According to Boltzmann equation in PET-MAD, on a structure that the potential relaxed and DFT didn't, BiGa2NaKSb7 (#31) (temperature: 300) has a proportion of lattice thermal conductivity due to interband phonon tunnelling at 300 K (Boltzmann transport, machine-learned interatomic potential) of 18.74 %, a fractional four-phonon scattering rate Γ4/Γ_tot of heat-carrying phonons at 300 K from the Boltzmann transport equation (BTE) using an ML interatomic potential of 17.8 %, a MLIP-BTE mean free path Λ50 at 50% thermal conductivity accumulation at 300 K of 6.7 nm, a κph(300 K) along a from Boltzmann transport with a machine-learned force field of 1.05 W/(m·K), a κ_lat along the b axis at 300 K from the phonon Boltzmann equation with a machine-learned potential of 0.26 W/(m·K) and a lattice thermal conductivity along [001] at 300 K obtained by solving the BTE with MLIP force constants of 0.29 W/(m·K).
According to a device simulation on DFT inputs, HgGe2O5 (#55) (wavelength: 355, thickness: 2000, diameter: 80, bias: 5, gap: HSE06, bands: semilocal, hole mobility: 12.3) (remark: with an input set by hand) has a hole mobility in the photodiode of 12.3 cm2/V·s.